Computed values

Calculations on potassium tetraperoxoniobate(V) (I-42m) with r2SCAN+rVV10 yield a shear modulus μ of 21 GPa and a Young's modulus of elasticity of 54 GPa. Calculations on the potassium barium niobium oxide KBaNbO4 (C2/m) with DFT-r2SCAN yield a theoretical density of 4.27 g/cm3 and a cohesive energy E_c of 5.82 eV/atom.